Q: What does TASK give for V_O near the amorphous-Al₂O₃/ZnO(11-20) interface (5.6 Å into the ZnO from interface 2, site bonded to 4 Zn) (remark: one site in one model; shallow levels aren't counted)?
A: The stable defect charge at E_F − E_V = 0, with E_V that of ZnO is 2 e and the q(E_F = E_CBM), ZnO is 0.00 e.